Calculations on Rb4MgCdPb2 (C2/m) with r2SCAN shifted to the HSE06 gap yield a refractive index at 589 nm nearly normal to the bc plane of 2.82, a refractive index at 589 nm at 8° to the c axis of 3.17 and a refractive index nb at 589 nm of 1.83.

Calculations on VCo4Pt (P6/mmm) with DFT (r2SCAN) yield a d ln M/d ln V of 1.16 and a bulk modulus B of 196 GPa.

Calculations on LaFe4Zn8 (I4/mmm, no. 139) with DFT (r2SCAN) yield a mean Bader atomic volume of lanthanum of 21.2 Å^3, a mean Bader atomic volume of iron of 13.8 Å^3 and a mean Bader atomic volume of zinc of 15.1 Å^3.

Calculations on AgBiPdSe3 (P212121) with r2SCAN+rVV10 yield a principal EFG component Vzz at the Ag site of -5.05 ×10²¹ V/m², an electric field gradient asymmetry η at the silver nucleus of 0.69, a principal EFG component Vzz at the Bi site of -18.5 ×10²¹ V/m², an electric field gradient asymmetry η at the bismuth nucleus of 0.81, an abs(CQ) for Bi of 189 MHz and a highest ν_NQR(Bi) of 29.8 MHz.

With r2SCAN+rVV10, we obtain for RbSnF3 (Pmmn, no. 59) a mean Bader effective charge QB of Rb of 0.91 e, a mean Bader effective charge QB of Sn of 1.52 e and a mean Bader effective charge QB of F of -0.81 e.

With DFT (r2SCAN), we obtain for Cs6Ag2O (P63mc, no. 186) a heat of formation of -0.32 eV atom⁻¹.

Calculations on CaPtIn4 (Cmcm, no. 63) with DFT (r2SCAN) yield a DOS at EF of 0.30 per eV per atom.

Calculations on Sc3Ir2In3 (P-62m) with DFT (r2SCAN) yield a reflectance at 450 nm of 48 %, a reflectance at 550 nm of 57 %, a reflectance at 633 nm of 57 % and a reflectance at 650 nm of 56 %.

Calculations on NaTlCaF6 (P42nm, no. 102) with DFT (r2SCAN) yield a heat of formation of -2.96 eV atom⁻¹.

Calculations on C6H10N2O4 (Ibam) with r2SCAN+rVV10 yield a mean Bader effective charge QB of C of 0.53 e, a mean Bader effective charge QB of H of 0.42 e, a mean Bader effective charge QB of O of -1.24 e and a mean Bader effective charge QB of N of -1.20 e.

With DFT (r2SCAN), we obtain for YAg4Ga2 (Cmmm, no. 65) a mean Bader effective charge QB of Y of 1.71 e, a mean Bader effective charge QB of Ag of -0.26 e and a mean Bader effective charge QB of Ga of -0.33 e.

With r2SCAN+U+rVV10, we obtain for CsCo2PuCl8 (R32, no. 155) a heat of formation of -1.65 eV atom⁻¹.